PET-OMat-S (machine-learned potential) predicts that orthorhombic HfIrCu (Cmcm) (-1.6% (010) biaxial strain) has a lowest optical phonon at the zone centre (negative if imaginary) of 77.22 cm⁻¹.
HSE06 predicts that Cr2AlB (P63/mmc) has a lowest optical phonon at the zone centre (negative if imaginary) of 140.3 cm⁻¹.
PBEsol predicts that trigonal InAlP2 (P3m1) (+3% (0001) biaxial strain) has a lowest optical phonon at the zone centre (negative if imaginary) of 75.25 cm⁻¹, a mean lattice thermal conductivity at 300 K of 32.30 W/(m K), a lattice thermal conductivity across the c axis at 300 K of 36.47 W/(m K), a lattice thermal conductivity along the c axis at 300 K of 23.94 W/(m K) and a mean lattice thermal conductivity at 300 K with a single isotope of each element of 32.39 W/(m K).
SevenNet-0 (machine-learned potential) predicts that monoclinic KNa2TlBrCl3 (Pm) (-1.5% (001) biaxial strain) has a lowest optical phonon at the zone centre (negative if imaginary) of 44.58 cm⁻¹.
PBEsol gives K6OPo2 (P-3m1) a lowest optical phonon at the zone centre (negative if imaginary) of 43.32 cm⁻¹.
PET-OMat-S (machine-learned potential) predicts that cubic BaY2O4 (Fd-3m) has a lowest optical phonon at the zone centre (negative if imaginary) of 59.88 cm⁻¹.
MACE-MPA-0 (machine-learned potential) gives orthorhombic PdSn2 (Pnnm) a lowest optical phonon at the zone centre (negative if imaginary) of 42.18 cm⁻¹.
PET-OMAD-S (machine-learned potential) gives VAgZn2 (P4/mmm) a lowest optical phonon at the zone centre (negative if imaginary) of 95.51 cm⁻¹.
HSE06 predicts that NiAs-type NbS (P63/mmc) has a lowest optical phonon at the zone centre (negative if imaginary) of 152.8 cm⁻¹.
PBEsol gives monoclinic CuNiO2 (C2/m) (+1% (001) biaxial strain) a lowest optical phonon at the zone centre (negative if imaginary) of 128.3 cm⁻¹.
PBEsol predicts that monoclinic Cu2ZnSnSe3Te (Cm) (-2.4% (001) biaxial strain) has a lowest optical phonon at the zone centre (negative if imaginary) of 52.45 cm⁻¹.
r²SCAN predicts that Pd8Te (I4/mmm) (+1% uniaxial strain along [001]) has a lowest optical phonon at the zone centre (negative if imaginary) of 59.21 cm⁻¹.